First-principles data

* amorphous InGaZnO4 (cooled at 3 K/ps), Ga atom (bonded to 4 O; 2.79 Å from the defect) at an O vacancy holding two H (charge 0; as two H on metals; the missing O was bonded to 3 In and 1 Zn; nearest metals Zn at 1.9 Å, In at 2.2 Å, In at 2.2 Å, In at 2.3 Å and Ga at 3.1 Å): HSE06 on r2SCAN geometries (remark: such values missed their lab check; a learned potential made the glass) ⁷¹Ga C_Q 15.5 MHz